Compound, Space group, Theory, DOS(EF) [per eV per atom]
Hf4Fe5Al, #123, r2SCAN, 0.29
Ba6Au2Zn, #69, r2SCAN+rVV10, 0.93
Ce2AcPt4, Immm, r2SCAN, 1.35
ZrPd3Ge2, Pmc21, r2SCAN, 0.56